Simulation summary

Compound & Space group & Theory & Average ħω_LO [meV] \\
\hline
Ca3As2 & P-3m1 & r2SCAN+rVV10 and r2SCAN & 28 \\
ZnSiAsP & Cc & r2SCAN meta-GGA & 44 \\
GeSiSe3 & C2/m & r2SCAN+rVV10 and r2SCAN & 30 \\
Ti3Pd4Sb4 & I-42m & r2SCAN meta-GGA & 29 \\